When Br₉Hf₂Rb in P2/c, #13 is calculated with r2SCAN+rVV10, the energy separation between the two highest valence bands is 0.00 eV.
We ran r2SCAN+rVV10 on CeI₆K₂ in R3̄, #148 and found that its energy separation between the two highest valence bands is 0.00 eV.
We ran r2SCAN+rVV10 on Br₂H₂I₂Zr in C2/m, #12 and found that its energy separation between the two highest valence bands is 0.05 eV.
When O₆PtSr₄ in R3̄c, #167 is calculated with r²SCAN, the energy separation between the two highest valence bands is 0.02 eV.
When Br₃GeITl₂ in I4mm, #107 is calculated with r2SCAN+rVV10, the energy separation between the two highest valence bands is 1.86 eV.
We ran r²SCAN on BaNpO₆Tb in P3̄1c, #163 and found that its energy separation between the two highest valence bands is 0.03 eV.
We ran r2SCAN+rVV10 on NH4I in P4/nmm and found that its energy separation between the two highest valence bands is 0.00 eV.
We ran r²SCAN on Nb2Pd3Se8 in Pbam and found that its energy separation between the two highest valence bands is 0.00 eV.
We ran r²SCAN on LiNdOSe in P4/nmm, #129 and found that its energy separation between the two highest valence bands is 0.00 eV.
When C4H12Br4PtS2 in P21/c is calculated with r2SCAN+rVV10, the energy separation between the two highest valence bands is 0.00 eV.
When LaSb3Se6 in P21/m is calculated with r2SCAN+rVV10, the energy separation between the two highest valence bands is 0.04 eV.
When Cs2ZrI6 in Fm-3m is calculated with r2SCAN+rVV10, the energy separation between the two highest valence bands is 0.00 eV.
We ran r2SCAN+rVV10 on BiBr₆InTl₂ in R3, #146 and found that its energy separation between the two highest valence bands is 1.10 eV.
We ran r²SCAN on Hf3GeO8 in I-42m and found that its energy separation between the two highest valence bands is 0.00 eV.
When GeSc₂Te₄ in C2/m, #12 is calculated with r2SCAN+rVV10, the energy separation between the two highest valence bands is 0.18 eV.
We ran r²SCAN on Al₂MgO₄ in R3m, #160 and found that its energy separation between the two highest valence bands is 0.00 eV.